Computed values

amorphous InGaZnO4, Zn atom (bonded to 4 O; 3.47 Å from the defect) at an O vacancy holding two H (charge +2; as one H on metal and a hydroxyl; the missing O was bonded to 3 In and 1 Zn; nearest metals Zn at 1.7 Å, In at 2.2 Å, In at 2.3 Å, In at 2.5 Å and Zn at 3.0 Å)
functional: HSE06 on r2SCAN geometries
remark: such values missed their lab check; a learned potential made the glass
⁶⁷Zn NQCC (C_Q): -12.7 MHz